Simulation summary

r2SCAN ΔSCF on r2SCAN+rVV10 geometries gives a surface Cu atom (bonded to 9 Cu, and to O of the adsorbate; 0.1 Å above the adsorbate-free surface's top heavy atom; one of 2 alike) beside intact adsorbed hexafluoroacetylacetone (enol) on clean (111) surface of copper (coverage = 1.14/nm2) (remark: its lab check passed, but had no case like this) a core-level Cu 2p3/2 binding energy (from the Fermi level, calibrated to one measured line) of 932.41 eV, a core-level Cu 2p3/2 binding-energy shift (relative to the substrate's own line) of -0.39 eV, an initial-state part of the Cu 2p3/2 shift (relative to the substrate's own line) of -0.36 eV and a final-state (screening) part of the Cu 2p3/2 shift (relative to the substrate's own line) of -0.03 eV.